First-principles data

- tetragonal Ir12SnGe3 (P-42m): PET-OMat-S (machine-learned potential) Voigt–Reuss–Hill shear modulus 96.42 GPa, Young's modulus (Voigt–Reuss–Hill average) 258.1 GPa, ω_max(Γ) of the simulation cell 276.2 cm^-1, alloy formation enthalpy from the I4/mcm parent compounds Ir3Ge and Ir3Sn 19.19 meV per atom, Hill-averaged Poisson ratio 0.338, longitudinal sound velocity vl (polycrystalline) 4.639 km s⁻¹
- orthorhombic ZnAlNO (Pca21): MACE-MPA-0 (machine-learned potential) Voigt–Reuss–Hill shear modulus 74.13 GPa, Young's modulus (Voigt–Reuss–Hill average) 191.8 GPa, Hill-averaged Poisson ratio 0.294, longitudinal sound velocity vl (polycrystalline) 7.536 km s⁻¹, transverse sound velocity vt of the polycrystalline aggregate 4.071 km s⁻¹, elastic Debye temperature θD 601.8 K
- IrRhNi2 (I-4m2): SevenNet-0 (machine-learned potential) Voigt–Reuss–Hill shear modulus 59.36 GPa, Young's modulus (Voigt–Reuss–Hill average) 166.3 GPa, elastic stiffness coefficient c11 319.4 GPa, elastic stiffness coefficient c12 247.3 GPa, elastic stiffness coefficient c13 264.4 GPa, elastic stiffness coefficient c33 316.2 GPa
- rock salt ScN (Fm-3m): PET-OMat-S (machine-learned potential) Voigt–Reuss–Hill shear modulus 152.5 GPa, Young's modulus (Voigt–Reuss–Hill average) 363.3 GPa, elastic stiffness coefficient c11 379.3 GPa, elastic stiffness coefficient c12 104.4 GPa, elastic stiffness coefficient c44 163.5 GPa, Hill-averaged Poisson ratio 0.191
- rhombohedral Mn6SiGe3 (R3m): PET-OMat-S (machine-learned potential) Voigt–Reuss–Hill shear modulus 75.75 GPa, Young's modulus (Voigt–Reuss–Hill average) 186.0 GPa, ω_max(Γ) of the simulation cell 349.0 cm^-1, alloy formation enthalpy from the R-3m parent compounds Mn3Ge2 and Mn3Si2 -1.911 meV per atom, Hill-averaged Poisson ratio 0.228, longitudinal sound velocity vl (polycrystalline) 5.514 km s⁻¹
- Cu3AgZn2Ge2Se8 (C2): PET-OMat-S (machine-learned potential) Voigt–Reuss–Hill shear modulus 23.62 GPa, Young's modulus (Voigt–Reuss–Hill average) 62.20 GPa, ω_max(Γ) of the simulation cell 249.3 cm^-1, alloy formation enthalpy from the I-42m parent compounds Ag2ZnGeSe4 and Cu2ZnGeSe4 6.691 meV per atom, Hill-averaged Poisson ratio 0.317, longitudinal sound velocity vl (polycrystalline) 4.049 km s⁻¹
- orthorhombic TiRh3Au5 (Imm2): PET-OMat-S (machine-learned potential) Voigt–Reuss–Hill shear modulus 48.67 GPa, Young's modulus (Voigt–Reuss–Hill average) 132.7 GPa, ω_max(Γ) of the simulation cell 218.6 cm^-1, alloy formation enthalpy from the I4/mmm parent compounds TiRh8 and TiAu8 16.05 meV per atom, Hill-averaged Poisson ratio 0.363, longitudinal sound velocity vl (polycrystalline) 3.863 km s⁻¹
- SnGeSSe3 (P21/m): rVV10 (remark: doubtful: it relaxed to a cell whose proportions differ from the given one's by over 8%) Voigt–Reuss–Hill shear modulus 16.04 GPa, Young's modulus (Voigt–Reuss–Hill average) 41.66 GPa, Hill-averaged Poisson ratio 0.298
- tetragonal TiCuAl4 (I4/mmm): MACE-MPA-0 (machine-learned potential) Voigt–Reuss–Hill shear modulus 43.88 GPa, Young's modulus (Voigt–Reuss–Hill average) 113.4 GPa, elastic stiffness coefficient c11 105.9 GPa, elastic stiffness coefficient c12 84.25 GPa, elastic stiffness coefficient c13 63.92 GPa, elastic stiffness coefficient c33 199.6 GPa
- monoclinic Fe4SeS5 (C2): SevenNet-0 (machine-learned potential) (remark: doubtful: it relaxed to a cell whose proportions differ from the given one's by over 8%) Voigt–Reuss–Hill shear modulus 41.52 GPa, Young's modulus (Voigt–Reuss–Hill average) 108.1 GPa, ω_max(Γ) of the simulation cell 365.6 cm^-1, alloy formation enthalpy from the R-3c parent compounds Fe2Se3 and Fe2S3 1.379 meV per atom, Hill-averaged Poisson ratio 0.302, longitudinal sound velocity vl (polycrystalline) 5.241 km s⁻¹
- trigonal Fr2KI3 (P-3m1): r²SCAN Voigt–Reuss–Hill shear modulus 4.59 GPa, Young's modulus (Voigt–Reuss–Hill average) 11.96 GPa, elastic stiffness coefficient c11 15.27 GPa, elastic stiffness coefficient c12 5.65 GPa, elastic stiffness coefficient c13 8.84 GPa, elastic stiffness coefficient c33 14.50 GPa
- rhombohedral GeSb3 (R-3m): DFT-LDA (remark: doubtful) Voigt–Reuss–Hill shear modulus 8.75 GPa, Young's modulus (Voigt–Reuss–Hill average) 24.57 GPa, enthalpy of mixing ΔH_mix with respect to pure R-3m antimony and R-3m germanium 24.74 meV per atom, Hill-averaged Poisson ratio 0.405